{"compound": "amorphous InGaZnO4 of low density (4.75 g/cm³)", "system": "In atom (bonded to 5 O; to 6 O without the defect; 2.45 Å from the defect) at an O vacancy (charge 0; the missing O was bonded to 2 In and 1 Zn; nearest metals Zn at 1.6 Å, In at 1.9 Å, In at 2.5 Å, Ga at 3.0 Å and Ga at 3.5 Å)", "method": "HSE06 on r2SCAN geometries", "remark": "such values missed their lab check, which had only other elements; a learned potential made the glass", "C_Q(¹¹⁵In) [MHz]": 122}
{"compound": "monoclinic HfO₂", "space_group": "P2₁/c", "system": "Oᵢ-Oᵢ, lowest formation energy configuration for each q", "method": "DFT-HSE06", "remark": "the supercell may bias an open shell's anisotropy; not checked against measurements", "thermodynamic transition level ε(+2/+1) relative to the valence band maximum at a hydrostatic volumetric strain of -1.5% [eV]": 1.163, "thermodynamic transition level ε(+2/+1) relative to the valence band maximum at a hydrostatic volumetric strain of +1.5% [eV]": 1.163, "(+2/+1) charge transition level above the VBM at -2% biaxial strain in the (001) plane [eV]": 1.195, "(+2/+1) charge transition level above the VBM at +2% biaxial strain in the (001) plane [eV]": 1.124, "CTL (+2/+1) referenced to the valence band edge at -1% strain, uniaxial loading along [100] [eV]": 1.156, "CTL (+2/+1) referenced to the valence band edge at +1% strain, uniaxial loading along [100] [eV]": 1.155}
{"compound": "initially clean Al(111) after adsorption of 7.3 F atoms per nm²", "system": "reaction F(g) → F(surface), in-plane supercell area: 0.83 nm2", "method": "r2SCAN+rVV10", "remark": "this method missed its lab check; a rebuilt layer, which a real surface needn't reach", "average reaction energy from zero to this coverage [eV]": -5.44}
{"compound": "Ge(110) surface with all other surface sites capped by H", "system": "reaction AsH2C(CH3)3(g) → AsHC(CH3)3* + H* (dissociative adsorption) at two bonded surface atoms (bare Ge and bare Ge), 1.36 nm² simulation cell", "method": "RPBE//r2SCAN+rVV10", "remark": "r2SCAN+rVV10 missed its lab check on barriers", "activation barrier relative to the adsorbed state [eV]": 0.67, "apparent activation energy (TS relative to the separated reactants) [eV]": 0.64, "activation energy for the back reaction [eV]": 1.07}